Simulation summary

According to PBE+rVV10L, AlScIn4As4N2 (P3m1) (remark: doubtful: it includes the strain energy of another functional's geometry) has a formation energy of -0.2 eV per atom.